Q: What does SOGGA give for monoclinic VTa3C2Si2 (Pm, No. 6)?
A: The mean atomic volume is 13.0 A^3/atom.

Q: What does GFN1-xTB (tight binding) give for cubic Ir7Mo (Fm-3m, No. 225)?
A: The mean atomic volume is 15.7 A^3/atom.

Task: estimate the DFT-PBEsol result for trigonal Zn2CdSrSi2 (P-3m1, No. 164).
Answer: mean atomic volume 19.8 A^3/atom

Q: What does DFT-r2SCAN give for orthorhombic ordered Mg0.5Cd0.5Te (Pmc21, No. 26)?
A: The mean atomic volume is 34.5 A^3/atom.